Calculated properties

Within HSE06 hybrid DFT, the Y-C pair (YAl–CAl) in corundum (Al2O3) is found to have a transition level above valence band (+2/+1) of 0.79 eV, a transition level below conduction band (+2/+1) of 7.31 eV, a transition level above valence band (+1/0) of 4.68 eV, a transition level below conduction band (+1/0) of 3.42 eV, a transition level above valence band (0/-1) of 4.89 eV and a transition level below conduction band (0/-1) of 3.22 eV.
A Sn-on-Sr antisite defect (SnSr) in perovskite SrSnO3 in Pnma was studied in r²SCAN with HSE06 band edges (remark: further charges may be stable), where its zero phonon line (hole capture at charge 0) equals 2.15 eV, its relaxation energy (hole capture at charge 0) equals 1.05 eV, its mean phonon energy (hole capture at charge 0) equals 41 meV, its lower bound on the Huang Rhys factor (hole capture at charge 0) equals 25.6, its classical barrier to nonradiative capture (hole capture at charge 0) equals 0.29 eV and its emission peak if radiative (hole capture at charge 0) equals 1.10 eV.
Interstitial O in Cd3SiO5 in P4/nmm was studied in DD-RSH-CAM (remark: further charges may be stable), where its transition level above valence band (+1/0) equals 2.23 eV, its transition level below conduction band (+1/0) equals 1.50 eV, its transition level above valence band (0/-2) equals 3.65 eV and its transition level below conduction band (0/-2) equals 0.08 eV.
CaAgSb(11-20) surface in P6_3mc (outermost layer CaAgSb, subsurface CaAgSb, from the bulk band edges) was studied in HSE06 hybrid DFT, where its electron affinity equals 3.08 eV.
Within r2SCAN meta-GGA, FeCo3Ga2(001) surface in P4/mmm (outermost layer a half-occupied layer of Co, subsurface Ga, Co and Fe) is found to have a work function of 4.07 eV.
An O vacancy (VO) in BiCuW2O8 in P-1 (lattice site 2i, frac. coords [0.5, 0.73, 0.92]) was studied in DD-RSH-CAM, where its transition level above valence band (+2/+1) equals 1.49 eV, its transition level below conduction band (+2/+1) equals 1.73 eV, its transition level above valence band (-1/-2) equals 2.47 eV and its transition level below conduction band (-1/-2) equals 0.75 eV.
Within HSE06 hybrid DFT, interstitial Ru in 2H-WSe2 in P63/mmc is found to have a transition level above valence band (-1/-2) of 1.40 eV and a transition level below conduction band (-1/-2) of 0.12 eV.
Dilute-limit Ba incorporation in Pt5InP in P4/mmm was studied in r2SCAN meta-GGA (remark: it replaces In), where its heat of solution at saturation equals 3.20 eV and its change of volume equals 14.0 Å³ per solute atom.
Within r2SCAN meta-GGA, ScRhGa2(021) surface in Cmcm (outermost layer Sc, subsurface Ga) is found to have a tensile surface stress averaged over directions of 0.7 N/m.
Within r²SCAN with HSE06 band edges, an O vacancy (VO) in Ba3Sr4O7 in Immm (Wyckoff position 4j (0.5, 0, 0.07)) (remark: further charges may be stable) is found to have a zero phonon line (hole capture at charge +1) of 2.31 eV, a relaxation energy (hole capture at charge +1) of 0.66 eV, a mean phonon energy (hole capture at charge +1) of 43 meV, a lower bound on the Huang Rhys factor (hole capture at charge +1) of 15.2, a classical barrier to nonradiative capture (hole capture at charge +1) of 1.04 eV and an emission peak if radiative (hole capture at charge +1) of 1.66 eV.
Within r²SCAN+rVV10, a neutral S vacancy (VS) in Hg5TeS4 in P3m1 (Wyckoff position 1b at (1/3, 2/3, 0.98), in the S-rich limit) is found to have a unrelaxed formation energy of 2.70 eV.
Within r2SCAN meta-GGA, Ti3Zn3N(111) surface in Fd-3m (outermost layer 3 Zn, subsurface 3 Ti and, on the other side, outermost layer 3 Ti, subsurface ZnN3) is found to have a mean surface energy of 1.93 J/m² and a mean tensile surface stress averaged over directions of 2.7 N/m.